Calculations on RbTbO2 in R-3m with r²SCANh (remark: 4f levels left out) yield a theoretical band gap of 4.8 eV. Calculations on cubic Mo2MgO4 in No. 227 with HSE06 yield a volume of 12 Å³ per atom. With DD-r²SCANH with spin-orbit coupling, we obtain for tetragonal TaTiGaO6 in No. 102 an excess of the least direct gap over the band gap by DD-r2SCANH of 0.00 eV. Calculations on tetragonal MgCu2SiTe4 in No. 121 with r²SCAN+rVV10 yield a volume of 27 Å³ per atom.